Simulation summary

[r2SCAN, against HSE06's band edges] 9R perovskite barium metasilicate, platinum-on-silicon substitution (Pt_Si): donor ionisation energy (EC − ED) = 5.05 eV, acceptor level above the VBM = 2.78 eV, depth of the deepest CTL from the closest band edge = 2.53 eV
[r2SCAN+rVV10] IrScGe (space group Pnma), (201) face: E_vac − EF = 4.04 eV
[r2SCAN] aluminum sulfide (space group R-3c): magnetic moment per atom = 0.00 μB/atom
[HSE06, as a correction to r2SCAN+rVV10] In2CuAsTe2 (space group I-4m2), (116) face: ionisation potential at the HSE06 level = 5.09 eV, electron affinity χ calculated with HSE06 = 4.30 eV
[r2SCAN+rVV10] LaGeSbO6 (space group P312), (10-10) face (remark: may be polar): γ_surf = 1.59 J/m2
[r2SCAN] TiY2N (space group Immm), non-spin-polarized: theoretical band gap = 0.00 eV
[HSE06] CuTl7S8O24F8 (space group Cm): mean atomic volume = 18.0 Å³ per atom
[r2SCAN+rVV10] Ag3SbSe3 (space group R3c): ρ_calc = 6.73 g/cm^3, energy above the convex hull of competing phases = 23 meV per atom, cohesive energy (E_coh) = 3.08 eV per atom